First-principles data

Ca2ZnP2 (calcium zinc phosphide) [P21/c] was studied in r2SCAN, where its C11 equals 99.6 GPa, its C12 equals 48.5 GPa, its C13 equals 24.5 GPa, its C22 equals 93.8 GPa, its C23 equals 41.5 GPa and its C33 equals 115 GPa.

BaRhBN [P4/nmm] was studied in r2SCAN, where its Ba 5p PDOS per atom integrated over occupied states equals 5.9, its occupied Ba 5p band centre relative to EF equals -12.21 eV, its Rh 4d PDOS per atom integrated over occupied states equals 8.3, its occupied Rh 4d band centre relative to EF equals -1.78 eV, its B 2p PDOS per atom integrated over occupied states equals 2.0 and its occupied B 2p band centre relative to EF equals -3.69 eV.

TbSO5H [P21/c] was studied in r2SCAN, where its C11 equals 154 GPa, its C12 equals 55.3 GPa, its C13 equals 57.7 GPa, its C22 equals 95.0 GPa, its C23 equals 25.7 GPa and its C33 equals 144 GPa.

Within r2SCAN+rVV10, C14H10BrN3 [Cc] is found to have a Br 4p PDOS per atom integrated over occupied states of 5.0 and an occupied Br 4p band center relative to the valence band maximum of -3.39 eV.

PdPt2Cu [P4/mmm] was studied in r2SCAN, where its bandwidth of hyperbolic dispersion equals 0.00 eV and its average imaginary part of the interband relative permittivity (800–2500 nm) equals 48.

Within r2SCAN+rVV10, La3InTe6 (lanthanum indium telluride) [Cmc21] is found to have a bulk modulus K of 39 GPa.

the Ti-Ir-Ga compound Ti3IrGa2 [P4/mmm] was studied in r2SCAN, where its bandwidth of hyperbolic dispersion equals 0.00 eV and its average imaginary part of the interband relative permittivity (800–2500 nm) equals 40.

Within r2SCAN, CaYPt2 [Pmn21] is found to have a C11 of 127 GPa, a C12 of 70.3 GPa, a C13 of 82.1 GPa, a C22 of 106 GPa, a C23 of 53.9 GPa and a C33 of 138 GPa.

CsNiMnCl6 [C2] was studied in r2SCAN+U+rVV10, where its Mn–Cl nearest-neighbor distance equals 2.32 Å, its Ni–Cl nearest-neighbor distance equals 2.35 Å and its Cs–Cl nearest-neighbor distance equals 3.41 Å.

VAu3Al [P-1] was studied in r2SCAN, where its volume per atom equals 16 Å³ per atom.

CaAgSb (calcium silver antimonide) [P63/mmc] was studied in r2SCAN+rVV10, where its real part of the dielectric constant at a wavelength of 633 nm equals 29 and its ε2 at 633 nm equals 12.

Within r2SCAN, ZrPd3In2 [P-3m1] (remark: metallic, and in good metals electrons carry most of the heat) is found to have a B/G ratio of 4.17, a longitudinal sound velocity vL of 4.35 km/s, a transverse acoustic velocity of 1.85 km/s, an average elastic wave velocity vm of 2.10 km/s, a θD of 239 K and a lower limit of lattice thermal conductivity of 0.66 W/m·K.